Simulation summary

an extra Sn atom in amorphous ZrB2, relaxed from the largest voids, mean over sites
functional: DFT-r2SCAN
remark: a learned potential made the glass
Bader charge of Sn at the saddle point of the lowest-barrier hop: -0.20 e
atomic volume of Sn from Bader analysis, saddle point of the easiest hop: 21.7 Å^3
magnetic moment on Sn at the transition state for the lowest-energy-barrier hop: 0 μB
distance between Sn and the closest neighboring atom at the saddle point of the lowest-barrier jump: 2.22 angstrom

reaction Hf(cyclo[CCHCHCHCH])Cp(NH)* → Hf(cyclo[CCHCHCHCH])(NH)* + (Cp)* on Hf/N-terminated HfN(100)
functional: rev-vdW-DF2
remark: this method puts whole depositions too far uphill
reaction energy with each species adsorbed separately: 0.63 eV